Simulation summary

We ran GGA-PBE on Sn4Li9 (P63/mmc, hexagonal) (biaxially strained by +1.6% in the (0001) plane, cell otherwise fixed) and found that its density of states within about 0.4 eV of the Fermi level is 0.238 states/eV per atom, its energy relative to the unstrained cell is 2.127 meV/atom and its mean in-plane stress, positive in tension is 1.260 GPa.

When Hf4CN2 (Cmme, orthorhombic) (pressure: 5 GPa) is calculated with PW91, the density of states within about 0.4 eV of the Fermi level is 0.476 states/eV per atom.

We ran r²SCAN on Ti2WNbO8 (Pm, monoclinic) and found that its density of states within about 0.4 eV of the Fermi level is 0.407 states/eV per atom.

When HfZrMoN3 (P3m1) is calculated with optB88-vdW, the density of states within about 0.4 eV of the Fermi level is 0.416 states/eV per atom.

We ran GGA-PBEsol on Pt2FeRe (Pmmm, orthorhombic) (same cell size and shape as MnFePt2) and found that its density of states within about 0.4 eV of the Fermi level is 1.153 states/eV per atom and its largest spin moment on one atom is 2.611 μB.

We ran GGA-PBE on Cu3Au3Li4Ge2 (Cm, monoclinic) and found that its density of states within about 0.4 eV of the Fermi level is 0.314 states/eV per atom.

When Co6ZrGe3Si3 (P-6m2, hexagonal) (biaxially strained by +2.4% in the (0001) plane, cell otherwise fixed) is calculated with r²SCAN (remark: doubtful: the average over energy may be far from the value at the Fermi level itself, and can even change the other way), the density of states within about 0.4 eV of the Fermi level is 0.577 states/eV per atom.

We ran r²SCAN on NbZr4HfN6 (Cm, monoclinic) (under biaxial strain of -3% in the (001) plane) and found that its density of states within about 0.4 eV of the Fermi level is 0.307 states/eV per atom, its energy relative to the unstrained cell is 41.37 meV/atom and its mean in-plane stress, positive in tension is -19.76 GPa.

When MoGeSi (Pmc21, orthorhombic) is calculated with SCAN, the density of states within about 0.4 eV of the Fermi level is 0.096 states/eV per atom.

When Mo6PbSe4S4 (P-1) (+1% biaxial strain in the (001) plane) is calculated with WC (remark: doubtful: the average over energy may be far from the value at the Fermi level itself, and can even change the other way), the density of states within about 0.4 eV of the Fermi level is 0.450 states/eV per atom.

When Fe2RbS3 (Cmcm, orthorhombic) (+1.6% strain applied along the [100] axis) is calculated with r²SCAN, the density of states within about 0.4 eV of the Fermi level is 0.570 states/eV per atom, the spin polarisation near the Fermi level is 44.55 % and the largest spin moment on one atom is 2.276 μB.

When TiWSi2 (Pm, monoclinic) is calculated with GGA-PBE, the density of states within about 0.4 eV of the Fermi level is 0.557 states/eV per atom.

When AlV4C3 MAX phase (under biaxial strain of +3% in the (0001) plane) is calculated with WC, the density of states within about 0.4 eV of the Fermi level is 0.500 states/eV per atom.

We ran GFN1-xTB (tight binding) on TaW2MoSe8 (P-6m2) and found that its density of states within about 0.4 eV of the Fermi level is 0.278 states/eV per atom.

We ran r2SCAN+rVV10 on MoWRe2Te8 (Pm, monoclinic) and found that its density of states within about 0.4 eV of the Fermi level is 0.360 states/eV per atom.

When CuS2 (Pa-3, cubic) (input geometry: Pbca) is calculated with PBE+D3(BJ), the density of states within about 0.4 eV of the Fermi level is 0.482 states/eV per atom and the energy relative to the Pa-3 structure is -1.55 meV/atom.